DFT results

When the reaction Ru(EtCp)2 → C14H17Ru* + H* (by C-H scission; Ru(EtCp)2 = bis(ethylcyclopentadienyl)ruthenium) at a full inhibitor layer of bis(dimethylamino)dimethylsilane (bound by SiMe2(NMe2)2 → SiC6H17N2* + ½ H2; 1.9 per nm²), less one molecule per cell, on pristine Ru(0001) (cell footprint 1.57 nm², gas pressure set to 10 Pa) is calculated with transition-state theory on rev-vdW-DF2//r2SCAN+rVV10 (remark: not checked against measurements; an unconfirmed saddle; with estimated vibrations), the Arrhenius activation energy at 250 °C, relative to the adsorbed state is 0.29 eV, the log10 of the rate constant from the adsorbed state in s⁻¹ at 250 °C is 10.1, the log10 of the reverse rate constant in s⁻¹ at 250 °C is 9.7 and the decadic logarithm of the reaction probability per incident molecule at 250 °C is -0.2.